Calculated properties

[r²SCAN] amorphous InGaZnO₄ generated with a cooling rate of 270 K/ps, In atom (bonded to 5 O; 3.58 Å from the defect) at an O vacancy holding one H (charge -1; as H on metal; the missing O was bonded to 2 In and 1 Ga; nearest metals In at 1.8 Å, Ga at 2.1 Å, In at 2.4 Å, In at 3.5 Å and Ga at 3.5 Å) (remark: not checked against measurements; a learned potential made the glass; it may ionize in a larger cell; metals trap two of the electrons, and in HSE06 such forms are almost never as stable as charge +1; without the cell's charged background, about 0.2 eV higher per unit of positive charge; with the core hole its sign may differ): initial-state In 1s binding-energy shift (relative to its element's mean in the defect-free film) = -0.18 eV, initial-state In 1s binding-energy shift (relative to the same atom without the defect) = -0.16 eV
[transition-state theory on r²SCAN+rVV10] amorphous SiO₂ with 4.1 OH/nm², reaction O-H* + TaCl5 → O-TaCl4* + HCl at a full inhibitor layer of (dimethylamino)trimethylsilane (bound by SiMe3(NMe2) + H* → SiC3H9* + C2H7N; 2.8 per nm²), less one molecule per cell,, 1.45 nm² supercell, gas pressure 10 Pa (remark: not checked against measurements; one patch of a glass that a learned potential made; the slab has a lower form; with estimated vibrations): log10 of the net rate per site in s⁻¹, ignoring competing reactions (250 °C) = -0.3, log10 of the net rate per site in s⁻¹, ignoring competing reactions (400 °C) = -0.4, log10 of the net rate per site in s⁻¹, ignoring competing reactions (550 °C) = -0.4